compound & symmetry & functional & result \\
\hline
KZn₄(PO₄)₃ & Pccn & r2SCAN shifted to the HSE06 gap & real part of the refractive index for E ∥ a at 589 nm 1.61; refractive index nb at 589 nm 1.60; c-axis refractive index at 589 nm 1.61 \\
NaH6TeO6F & R3 & r2SCAN+rVV10 shifted to the HSE06 gap & RI at 589 nm (polarization ⊥ c) 1.61; c-axis refractive index at 589 nm 1.60 \\
Sr₂H₂IBr & P4mm & r2SCAN+rVV10 shifted to the HSE06 gap & RI at 589 nm (polarization ⊥ c) 2.01; c-axis refractive index at 589 nm 2.02 \\
Sr₅Fe₄MoO₁₅ & C2/m & r2SCAN+U shifted to the HSE06 gap & refractive index n for 589 nm light polarised nearly normal to the b–c plane 1.78; refractive index nb at 589 nm 1.97; refractive index n for 589 nm light polarised at 7° to the c axis 2.13 \\